Computed values

[HSE06] trigonal La13Gd3O23 (P3m1): calculated E_g (direct) = 1.32 eV
[r2SCAN] FeTa3N6 (Amm2): calculated E_g (direct) = 0.50 eV
[r²SCAN+rVV10] Sc2SnO5 (C2/c): calculated E_g (direct) = 4.66 eV
[HSE06] tetragonal Li9Ca2AlNF13 (I4mm): calculated E_g (direct) = 4.05 eV